Computed values

[r²SCAN] amorphous In-Ga-Zn oxide (In:Ga:Zn = 1:4:1), metal with a share of the trapped electrons at interstitial H (charge -1; with two electrons trapped on metals) (remark: such values missed their lab check, which had only other elements; a learned potential made the glass; some sites may ionize in a larger cell; some sites aren't minima in HSE06; most sites include a lasting rearrangement of the glass; most sites are probably less stable than at charge +1): mean magnitude of the ¹¹⁵In quadrupolar coupling constant C_Q over the 8 sites coordinated by 5 O = 252 MHz
[HSE06 on r2SCAN geometries] amorphous multicomponent oxide with In, Ga and Zn cations in a mole ratio of 1:2:1, metal with a share of the trapped electrons at an O vacancy holding one H (charge -1; with two electrons trapped on metals) (remark: such values missed their lab check, which had only other elements; a learned potential made the glass; some sites may ionize in a larger cell; some sites aren't minima in HSE06; some sites include a lasting rearrangement of the glass; most sites are probably less stable than at charge +1): 22-site mean of the magnitude of C_Q = eQV_zz/h for In-115 where the atom in question is In = 330 MHz, smallest ¹¹⁵In NMR quadrupolar coupling magnitude C_Q among 22 sites where the atom in question is indium = 111 MHz, ¹¹⁵In quadrupole coupling e²qQ/h (C_Q), largest magnitude among 22 sites occupied by In = 515 MHz, standard deviation (1σ) of the magnitude of the ¹¹⁵In quadrupolar coupling constant C_Q over 22 In sites = 89 MHz, mean magnitude of the ¹¹⁵In quadrupolar coupling constant C_Q over the 3 sites coordinated by 3 O = 294 MHz, mean magnitude of the ¹¹⁵In quadrupolar coupling constant C_Q over the 13 sites coordinated by 4 O = 364 MHz
[HSE06 on r2SCAN geometries] amorphous multicomponent oxide with In, Ga and Zn cations in a mole ratio of 2:1:3, nearest metal to an H on metal at interstitial H (charge -1) (remark: such values missed their lab check, which had only other elements; a learned potential made the glass; some sites include a lasting rearrangement of the glass; most sites probably have a lower form): 6-site mean of the magnitude of C_Q = eQV_zz/h for In-115 where the atom in question is In = 350 MHz, smallest ¹¹⁵In NMR quadrupolar coupling magnitude C_Q among 6 sites where the atom in question is indium = 128 MHz, ¹¹⁵In quadrupole coupling e²qQ/h (C_Q), largest magnitude among 6 sites occupied by In = 494 MHz, standard deviation (1σ) of the magnitude of the ¹¹⁵In quadrupolar coupling constant C_Q over 6 In sites = 123 MHz, mean absolute value of C_Q(In-115) over the 3 sites bonded to 4 O plus 1 H = 374 MHz, mean absolute value of C_Q(In-115) over the 3 sites bonded to 5 O plus 1 H = 326 MHz
[LAK on r2SCAN geometries] In2O3 in the amorphous phase, nearest metal to an H on metal at interstitial H (charge -1) (remark: such values missed their lab check, which had only other elements; a learned potential made the glass; some sites aren't minima in HSE06; some sites include a lasting rearrangement of the glass; most sites probably have a lower form): mean absolute value of C_Q(In-115) over the 3 sites bonded to 6 O plus 1 H = 187 MHz
[HSE06 on r2SCAN geometries] amorphous In-Ga-Zn oxide (In:Ga:Zn = 3:2:1), nearest metal to an H on metal at an O vacancy holding two H (charge 0) (remark: such values missed their lab check, which had only other elements; a learned potential made the glass): 6-site mean of the magnitude of C_Q = eQV_zz/h for In-115 where the atom in question is In = 308 MHz, smallest ¹¹⁵In NMR quadrupolar coupling magnitude C_Q among 6 sites where the atom in question is indium = 107 MHz, ¹¹⁵In quadrupole coupling e²qQ/h (C_Q), largest magnitude among 6 sites occupied by In = 462 MHz, standard deviation (1σ) of the magnitude of the ¹¹⁵In quadrupolar coupling constant C_Q over 6 In sites = 141 MHz